Crystal, Space group, System, Method, Remark, Result
reaction CH3C(O)CHCCH2* + O* → CH3C(O)CHCCH* + OH* on the Mo(321) surface, -, -, harmonic transition-state theory on optB88-vdW//rev-vdW-DF2, the same calculation in rev-vdW-DF2 missed its lab check on barriers, "log10 k_fwd (s⁻¹ per site, unit coverages) at 200 °C 0.9; log10 k_fwd (s⁻¹ per site, unit coverages) at 300 °C 3.1; log10 k_fwd (s⁻¹ per site, unit coverages) at 400 °C 4.6; log10 of the site-normalized backward rate constant in s⁻¹ at unit coverages, 300 °C 1.5"
N(CH3)2 group transfer from adsorbed Al(N(CH3)2)Br2 to the Al-terminated Al3Ta(110) surface leaving adsorbed AlBr2, -, -, harmonic transition-state theory on RPBE//rev-vdW-DF2, -, "lg(k_fwd/s⁻¹) at 200 °C 2.8; lg(k_fwd/s⁻¹) at 300 °C 4.7; lg(k_fwd/s⁻¹) at 400 °C 6.0; log10 of the site-normalized backward rate constant in s⁻¹ at unit coverages, 300 °C 7.6; log10 of the reaction probability per incident gas molecule at 300 °C -0.9"
wurtzite ZnO with Mg on 16.7% of the cation sites, -, "(0001) film at 0% biaxial strain, one quasi-random Zn40Mg8O48 cell, single domain", DFT (PBEsol), not checked against measurements, C11 200 GPa; C12 120 GPa; C13 106 GPa; C33 204 GPa; C44 38 GPa
amorphous indium gallium zinc oxide with an atomic ratio of In:Ga:Zn = 1:3:2, -, "Ga atom (bonded to 4 O; 3.98 Å from the defect) at interstitial H (charge -1; as H on metal; nearest metals Ga at 1.5 Å, Zn at 2.5 Å, In at 2.5 Å, Ga at 3.0 Å and Zn at 3.4 Å)", HSE06 on r²SCAN geometries, such values missed their lab check; a learned potential made the glass; usually not the lowest form at this charge, ⁷¹Ga quadrupolar coupling constant C_Q -16.1 MHz
Al(acac)* → Al* + acac* on the Rh(111) surface, -, acac: acetylacetonate, rev-vdW-DF2, this method puts whole depositions too far uphill, "reaction energy E_rxn, non-interacting separate adsorbates 1.24 eV"
"fluorinated bixbyite Y2O3(111), with 3.1 F per nm²", -, "reaction Y* + 3 F* + Al(CH3)3(g) → Y vacancy + YF2(CH3)(g) + AlF(CH3)2(g) at a top Y atom (originally bonded to 3 O and 3 F), 1.94 nm² cell", RPBE//r²SCAN+rVV10, r2SCAN+rVV10 missed its lab check on which materials etch, overall reaction energy per atom removed 6.69 eV
an O vacancy near the interface of amorphous SiO2 on amorphous InGaZnO4 (model 2), -, 1.8 Å into the amorphous SiO2 from interface 2, HISS, one site in one model; a metastable level in HSE06; the same calculation in HSE06 missed its lab check, (+1/0) charge transition level above the VBM of amorphous InGaZnO4 2.89 eV
the gas-phase dissociative electron attachment e⁻ + BS → B + S⁻, -, -, ωB97M-V//ωB97X-D3(BJ), not checked against measurements, minimum energy thermochemically required for the reaction at 0 K 3.61 eV
bond scission step SiHOCH(CH2N(CH3)2)(CH3)* → SiOCH(CH2N(CH3)2)(CH3)* + H* on the Si termination of NiSi2(111), -, -, optB88-vdW//rev-vdW-DF2, not checked against measurements, "reaction energy E_rxn, non-interacting separate adsorbates -0.11 eV"
a-Ga-Zn-O (cation ratio Ga:Zn = 1:5), -, "Zn atom (bonded to 3 O and 1 H; to 4 O without the defect; 2.12 Å from the defect) at an O vacancy holding one H (charge +1; as H on metal; the missing O was bonded to 1 Ga and 3 Zn; nearest metals Zn at 1.5 Å, Zn at 2.1 Å, Zn at 2.1 Å, Ga at 2.4 Å and Zn at 3.4 Å)", HSE06 on r²SCAN geometries, such values missed their lab check; a learned potential made the glass, C_Q (e²qQ/h) of ⁶⁷Zn 41.7 MHz
amorphous SiO2 surface with an OH density of 4.1 nm⁻², -, "MoCl5 adsorbed on a full inhibitor layer of 2,2,6,6-tetramethyl-3,5-heptanedione (enol) (bound by Hthd + OH* → C11H19O2* + H2O; 1.4 per nm²), less one molecule per cell,, 10 Pa gas pressure, 1.45 nm² cell", transition-state theory on HSE06-D3(BJ)//r²SCAN+rVV10, not checked against measurements; one patch of a glass that a learned potential made; the slab has a lower form; with estimated vibrations, "log10(θ) at adsorption-desorption equilibrium for the intact molecule, 400 °C, reactions ignored -4.2"
In4AsP3, P-43m, "Si on P's site, an ordered alloy", G₀W₀@r²SCAN + r²SCAN+rVV10 relaxation energies, not converged with the cell's size; not checked against measurements, acceptor level (0/−1) above E_v 0.07 eV
InGaZnO4 with an amorphous structure, -, "O atom (bonded to 2 In and 2 Ga; 3.67 Å from the defect) at interstitial H (charge -1; as H on metal; nearest metals Zn at 1.7 Å, Ga at 1.7 Å, Zn at 2.7 Å, Ga at 3.2 Å and Ga at 3.2 Å)", DFT (r2SCAN), "not checked against measurements; a learned potential made the glass; usually not the lowest form at this charge; without the cell's charged background, about 0.2 eV higher per unit of positive charge; with the core hole its sign may differ", initial-state O 1s core-level binding energy shift relative to the O average in the defect-free film -0.34 eV; initial-state ΔBE(O 1s) vs. the same atom without the defect -0.48 eV
Al3Sc, Pm-3m, "antisite disorder, long-range order parameter 0.74, where 1 is ordered and 0 random", DFT (PBEsol), -, N(E_F) 0.47 states/(eV atom); excess energy per atom over the defect-free crystal 0.134 eV/atom
AlH3(N(CH3)3) adsorbed on Al/Ni-terminated NiAl(110), -, -, rev-vdW-DF2, -, adsorption-induced change in zero-point energy 0.03 eV; net charge of the adsorbed species by Bader analysis 0.38 e; Δφ on adsorption at 0.94 nm² per adsorbate -1.72 eV; largest harmonic frequency of the adsorbed species 3044 1/cm
amorphous-phase Al2SiO5, -, one H2O molecule, r²SCAN on r²SCAN+rVV10 geometries, "not checked against measurements; a learned potential made the glass; for the intact gas, which may also react with the glass", "energy of solution at the energetically preferred site (w.r.t. the free gas, negative means bound, median of 5 model cells) -1.00 eV"